{"formula": "trigonal calcium iodide", "sg": "P-3m1, no. 164", "case": "window: 50 400", "xc": "r2SCAN+rVV10", "position of the strongest Raman peak between 50 and 400 cm⁻¹ [1/cm]": 97, "scattering efficiency S of the strongest band at Raman shifts from 50 to 400 cm⁻¹ [10⁻⁹ per cm and steradian]": 357.7, "total Raman scattering efficiency in the 50–400 cm⁻¹ range (excluding LO modes) [10⁻⁹ per cm and steradian]": 370.8, "integrated intensity of the strongest Raman peak between 50 and 400 cm⁻¹ relative to the total above 50 cm⁻¹ (LO modes excluded) [%]": 96, "highest Γ-point phonon frequency without LO–TO splitting [1/cm]": 208}